[LDA] orthorhombic ScAlN₂ (Pmc2₁): effective mass of electrons = 0.64 m_0
[r²SCAN] tetragonal GaVO₄ (gallium vanadate) (I4̄): effective mass of electrons = 1.90 m_0
[PBEsol] monoclinic NaAgCd₂In₂S₆ (Pc), 2 + 2 superlattice: effective mass of electrons = 0.14 m_0
[PBEsol] delafossite copper gallium oxide (R3̄m): effective mass of electrons = 0.47 m_0
[r²SCAN] tetragonal KRbCu₂C₄ (P4/mmm), 1 + 1 superlattice (remark: doubtful): effective mass of electrons = 0.60 m_0
[HSE06] 3R-silver aluminate: effective mass of electrons = 0.51 m_0
[WC] trigonal GdLuO₃ (P3̄m1), 2 + 2 superlattice (remark: doubtful): effective mass of electrons = 6.97 m_0
[HSE06] CaMgGeSiN4 (I-4), 1 + 1 superlattice: effective mass of electrons = 0.30 m_0
[PBEsol] trigonal NaCuBrI (P3m1): effective mass of electrons = 0.21 m_0
[r²SCAN] monoclinic In₂GaAlSb₄ (Cm) (remark: doubtful: the gap is so narrow that the bands may be inverted): effective mass of electrons = 0.03 m_0
[HSEsol] monoclinic Li₃AgH₄Se₂S₂ (P2), 2 + 2 superlattice: effective mass of electrons = 0.38 m_0
[r²SCAN] trigonal KAuAl₂O₄ (P3̄m1), 2 + 2 superlattice: effective mass of electrons = 0.85 m_0
[r²SCAN] Sr4BiSbBr2 (P2/m), 1 + 1 superlattice: effective mass of electrons = 0.25 m_0
[r²SCAN] monoclinic BiSbNb₂O₈ (Cm), 1 + 1 superlattice (remark: doubtful): effective mass of electrons = 1.67 m_0
[PBEsol] LiNbO3-type zinc metastannate (R3c): effective mass of electrons = 0.19 m_0
[r²SCAN+D3(BJ)] orthorhombic CuC₂N₃ (copper(I) dicyanamide) (Cmcm): effective mass of electrons = 0.37 m_0